PET-OMat-S+D3(BJ) (machine-learned potential) run on In2BN3 (Cmc2_1) finished: lowest zone-center optical phonon frequency (negative if imaginary) = 105.9 cm⁻¹